Computed values

| compound | system | functional | remark | result |
|---|---|---|---|---|
| amorphous SiO$_{2}$ surface with a coverage of 4.1 OH/nm² | etch step (*O)2Si(OH)2 + H2O(g) → (*O)Si(OH)3 + *OH (H2O breaking the Si-O back bond; once the site has reacted with 1 H2O), Si site with initial Si-O bond lengths of 1.61, 1.63, 1.63 and 1.63 Å, cleavage of the 1.63 Å bond, 1.45 nm² surface cell | transition-state theory on HSE06-D3(BJ)//r2SCAN+rVV10 with a ωB97M-V cluster correction | r2SCAN+rVV10 missed its lab check on barriers; one patch of a glass that a learned potential made; one site of one small amorphous model; the surface is metastable, as it has a lower form | log10 of the reaction rate per free site in s⁻¹ from the gas phase at 1 Torr and 250 °C -8.4; log10 of the reaction rate per free site in s⁻¹ from the gas phase at 1 Torr and 600 °C -4.4; log10 k (k in s⁻¹, reaction from the adsorbed state, 25 °C) -16.1; log10 k (k in s⁻¹, reaction from the adsorbed state, 250 °C) -4.1; log10 k (k in s⁻¹, reaction from the adsorbed state, 600 °C) 2.3 |
| H-terminated Si(111) (one H per surface Si atom) | etch step (*Si)GeF3 + H2O(g) → *SiH + GeF3(OH)(g) (H2O breaking the last Ge-Si back bond), A$_{cell}$ = 1.15 nm² | transition-state theory on r2SCAN+rVV10 | this method missed its lab check on barriers | log10 of the reaction rate per free site in s⁻¹ from the gas phase at 1 Torr and 25 °C -27.5; log10 of the reaction rate per free site in s⁻¹ from the gas phase at 1 Torr and 250 °C -14.8; log10 of the reaction rate per free site in s⁻¹ from the gas phase at 1 Torr and 600 °C -7.9; log10 k (k in s⁻¹, reaction from the adsorbed state, 25 °C) -22.5; log10 k (k in s⁻¹, reaction from the adsorbed state, 250 °C) -7.6; log10 k (k in s⁻¹, reaction from the adsorbed state, 600 °C) 0.3 |
| H-covered Si(001)-2×1 | reaction GaCl3(g) + H* → GaCl2* + HCl(g) (exchange with a surface group; the two bonds swap partners) at a surface Ge atom next to Ge, in-plane supercell area 2.36 nm² | transition-state theory on rev-vdW-DF2//r2SCAN+rVV10 | not checked against measurements | log10 of the reaction rate per free site in s⁻¹ from the gas at 1 Torr and 400 °C -0.7; log10 of the reaction rate per free site in s⁻¹ from the gas at 1 Torr and 600 °C 0.0; log10 of the reaction rate per free site in s⁻¹ from the gas at 1 Torr and 800 °C 0.6; log10 of the reaction rate per free site in s⁻¹ from the gas at 1 Torr and 1000 °C 1.0; log10 of the surface reaction rate constant in s⁻¹, starting from the adsorbed state, at 400 °C 5.9; log10 of the surface reaction rate constant in s⁻¹, starting from the adsorbed state, at 600 °C 7.6 |
| H-covered Ge(110) surface, apart from the reacting sites | reaction NH3(g) → NH2* + H* (dissociative adsorption) at two bonded surface atoms (bare Ge and bare Ge), in-plane supercell area 1.36 nm² | transition-state theory on HSE06-D3(BJ)//r2SCAN+rVV10 with a CCSD(T) cluster correction | r2SCAN+rVV10 missed its lab check on barriers | log10 of the reaction rate per free site in s⁻¹ from the gas at 1 Torr and 300 °C -1.5; log10 of the reaction rate per free site in s⁻¹ from the gas at 1 Torr and 400 °C -1.0; log10 of the reaction rate per free site in s⁻¹ from the gas at 1 Torr and 500 °C -0.6; log10 of the surface reaction rate constant in s⁻¹, starting from the adsorbed state, at 300 °C -0.4; log10 of the surface reaction rate constant in s⁻¹, starting from the adsorbed state, at 400 °C 1.6; log10 of the surface reaction rate constant in s⁻¹, starting from the adsorbed state, at 500 °C 3.0 |